Computed values

CsZnSb (P63/mmc, hexagonal), element: Cs by PBEsol, harmonic → 1D u_rms (Cs, 298 K, PBEsol) 0.163 Å
CsCdSb (P63/mmc, hexagonal), element: Cs by PBEsol, harmonic → 1D u_rms (Cs, 298 K, PBEsol) 0.172 Å
Cs2Pd3Se5 (R-3m), element: Cs by PBEsol, harmonic → 1D u_rms (Cs, 298 K, PBEsol) 0.208 Å